Mo(CO)6 adsorbed on a full inhibitor layer of butyl(dimethylamino)dimethylsilane (bound by SiMe2(nBu)(NMe2) → SiC8H20N* + ½ H2; 2.0 per nm²), less one molecule per cell, on clean molybdenum (110) surface (A = 1.54 nm², P = 10 Pa) was studied in transition-state theory on optB88-vdW//r²SCAN+rVV10 (remark: not checked against measurements; with estimated vibrations), where its log10 of the fractional coverage of physisorbed or chemisorbed intact molecules in equilibrium with the gas at 250 °C, not counting reactions equals -9.2.